Zr3Hf3CN5 [Pmm2], O at the N position (site 3 of 5), 1 in 10 by DFT-r2SCAN → substitutional energy -1.50 eV
Al4VO7 [Cmcm], Ti at the vanadium position, 1 in 4 by DFT-HSE06 → substitutional energy 0.04 eV
Sn2Pd6Te [P-62m], Ag at the Pd position (13-fold site), 1 in 18 by DFT-HSE06 (remark: doubtful: it includes the strain energy of another functional's geometry) → substitutional energy 1.13 eV
Ti6Ta2Si5Ge3 [Pm], Mo at the Ta position (next to 3 Ge, 5 Si, 2 Ta and 2 Ti), 1 in 4 by PET-MAD-S 1.6 (machine-learned potential) → substitutional energy 0.38 eV